rev-vdW-DF2//r2SCAN+rVV10 run on pristine TiN(100), bis(cyclopentadienyl)ruthenium adsorbed on a full inhibitor layer of trimethoxy(propyl)silane (bound by Si(nPr)(OMe)3 → SiC5H13O2* + CH3O*; 1.7 per nm²), less one molecule per cell,, simulation cell cross-section 1.78 nm² (remark: not checked against measurements) finished: E_ads of the molecule (negative = bound) = -0.75 eV
optB88-vdW//r2SCAN+rVV10 run on amorphous Al2O3 with 7.2 OH per nm², PCl3 adsorbed, 1.11 nm² cell (remark: not checked against measurements; includes a surface proton's move; one patch of a glass that a learned potential made; the slab has a lower form) finished: E_ads of the molecule (negative = bound) = -0.84 eV
rev-vdW-DF2//r2SCAN+rVV10 run on amorphous Si3N4 with 4.3 NH2 and 4.3 NH per nm², bis(acetylacetonato)dioxomolybdenum adsorbed, 2.33 nm² cell (remark: not checked against measurements; one patch of a glass that a learned potential made; the slab has a lower form) finished: E_ads of the molecule (negative = bound) = -1.01 eV
optB88-vdW//r2SCAN+rVV10 run on bare Ru(0001), (cyclopentadienyl)tris(dimethylamido)hafnium adsorbed on a full inhibitor layer of pivalic acid (bound by tBuCOOH → C5H9O2* + ½ H2; 3.8 per nm²), less one molecule per cell,, 1.57 nm² cell (remark: not checked against measurements) finished: E_ads of the molecule (negative = bound) = -0.95 eV
optB88-vdW//r2SCAN+rVV10 run on methylated amorphous SiO2 with 2.8 × 10¹⁴ Si-CH3/cm² and 1.4 × 10¹⁴ OH/cm² (SiOCH model), H2 adsorbed on a full inhibitor layer of (diethylamino)trimethylsilane (bound by SiMe3(NEt2) + H* → SiC3H9* + C4H11N; 0.7 per nm²), simulation cell cross-section 1.45 nm² (remark: r2SCAN+rVV10 missed its lab check on layers' densities and losses; one patch of a glass that a learned potential made; the slab may have a lower form) finished: E_ads of the molecule (negative = bound) = -0.11 eV
optB88-vdW//r2SCAN+rVV10 run on amorphous HfO2 with 6.7 OH per nm², (ethylcyclopentadienyl)(pyrrolyl)ruthenium adsorbed, 1.19 nm² cell (remark: not checked against measurements; one patch of a glass that a learned potential made) finished: E_ads of the molecule (negative = bound) = -1.96 eV
rev-vdW-DF2//r2SCAN+rVV10 run on clean W(110), MoCl5 adsorbed on a full inhibitor layer of 1-hexene (bound by BuCHCH2 → C6H11* + ½ H2; 3.4 per nm²), less one molecule per cell,, simulation cell cross-section 1.48 nm² (remark: not checked against measurements) finished: E_ads of the molecule (negative = bound) = -2.39 eV
r2SCAN+rVV10 run on bare Mo(110), HfCl4 adsorbed on a full inhibitor layer of acetylacetone (enol) (bound by Hacac → C5H7O2* + ½ H2; 3.3 per nm²), 1.54 nm² cell (remark: not checked against measurements) finished: E_ads of the molecule (negative = bound) = -0.51 eV
rev-vdW-DF2//r2SCAN+rVV10 run on bare Cu(111), HfCl4 adsorbed on a full inhibitor layer of benzotriazole (bound by benzotriazole → C6H4N3* + ½ H2; 4.7 per nm²), less one molecule per cell,, 1.48 nm² cell (remark: not checked against measurements; the inhibitors move aside, over an unknown barrier) finished: E_ads of the molecule (negative = bound) = -1.07 eV